{"formula": "tetragonal technetium beryllium tin arsenide (TcBe16Sn15As32)", "sg": "P-4, tetragonal", "xc": "DFT-r2SCAN", "K_0 [GPa]": 69}
{"formula": "CaAl2S4", "sg": "P-3m1", "xc": "r²SCAN+rVV10", "K_0 [GPa]": 41}
{"formula": "orthorhombic holmium palladium antimonide (Ho5PdSb2)", "sg": "Pnma, orthorhombic", "xc": "r²SCAN+rVV10", "K_0 [GPa]": 71}
{"formula": "orthorhombic titanium tin nitride (Ti4SnN2)", "sg": "Cmcm, orthorhombic", "xc": "DFT-r2SCAN", "K_0 [GPa]": 180}
{"formula": "triclinic intermetallic Co13Cu2", "sg": "P-1, triclinic", "xc": "DFT-r2SCAN", "K_0 [GPa]": 195}
{"formula": "orthorhombic scandium tungsten oxide (ScWO4)", "sg": "Cmmm, orthorhombic", "xc": "r²SCAN+U", "K_0 [GPa]": 218}
{"formula": "hexagonal Sc3Ru3SiP2", "sg": "P-62m, hexagonal", "xc": "DFT-r2SCAN", "K_0 [GPa]": 182}
{"formula": "hexagonal barium tantalum selenide (BaTaSe3)", "sg": "P63/mmc, hexagonal", "xc": "r²SCAN+rVV10", "K_0 [GPa]": 53}
{"formula": "triclinic magnesium zirconium nitride (Mg4ZrN4)", "sg": "P-1, triclinic", "xc": "DFT-r2SCAN", "K_0 [GPa]": 113}
{"formula": "orthorhombic rhodium boride (Rh3B)", "sg": "Cmcm, orthorhombic", "xc": "DFT-r2SCAN", "K_0 [GPa]": 249}
{"formula": "tetragonal Ta4GeB", "sg": "P4/mcc, tetragonal", "xc": "DFT-r2SCAN", "K_0 [GPa]": 232}
{"formula": "orthorhombic KLaSi(CN2)4", "sg": "P21212, orthorhombic", "xc": "DFT-r2SCAN", "K_0 [GPa]": 45}